First-principles data

Calculations on Mn(C6H5O7)(H2O)4⁻ (aq) (octahedral, sextet, ligand bound by 2 carboxyl O, protonated at alcohol O; ligand, in any protonation state: citrate) with ωB97M-V/SMD//B3LYP-D4 with no outer waters yield an intrinsic atomic orbital charge on Mn of 1.45 e, an intrinsic atomic orbital charge on the citrate ligand of -2.59 e, a mean intrinsic atomic orbital charge per water ligand of 0.04 e, an intrinsic atomic orbital charge on the most positive H of 0.431 e and a spin population on Mn of 4.79.

Calculations on [Mn(C3H4N2)(H2O)5]²⁺(aq) (octahedral, sextet, ligand bound by 1 ring N, protonated at ring N; ligand, in any protonation state: imidazole) with ωB97M-V/SMD//B3LYP-D4 with no outer waters yield an intrinsic atomic orbital charge on Mn of 1.46 e, an intrinsic atomic orbital charge on the imidazole ligand of 0.13 e, a mean intrinsic atomic orbital charge per water ligand of 0.08 e, an intrinsic atomic orbital charge on the most positive H of 0.433 e and a spin population on Mn of 4.81.

With ωB97M-V/SMD//B3LYP-D4 with no outer waters, we obtain for [Mn(NH2OH)2(H2O)4]²⁺(aq) (octahedral, sextet, ligand bound by 1 O on N and 1 amine N, protonated at O on N and amine N; ligand, in any protonation state: hydroxylamine) an intrinsic atomic orbital charge on Mn of 1.45 e, a mean intrinsic atomic orbital charge per NH2OH ligand of 0.10 e, a mean intrinsic atomic orbital charge per water ligand of 0.09 e, an intrinsic atomic orbital charge on the most positive H of 0.436 e and a spin population on Mn of 4.80.

Calculations on aqueous [MnCl3(H2O)2]⁻ (trigonal bipyramidal, sextet) with ωB97M-V/SMD//B3LYP-D4 with no outer waters yield an intrinsic atomic orbital charge on Mn of 1.31 e, a mean intrinsic atomic orbital charge per Cl ligand of -0.81 e, a mean intrinsic atomic orbital charge per water ligand of 0.05 e, an intrinsic atomic orbital charge on the most positive H of 0.421 e and a spin population on Mn of 4.76.